Simulation summary

When silicon incorporated on the aluminum sublattice (site 1 of 3) in h-Al₂Ti (1 in 24) is calculated with PET-MAD-S 1.6 (machine-learned potential), the ΔE_sub is -0.03 eV. When silver incorporated on the platinum sublattice in BaPtTi (space group P4/nmm) (1 in 8) is calculated with LDA (remark: doubtful: it includes the strain energy of another functional's geometry), the ΔE_sub is 2.33 eV.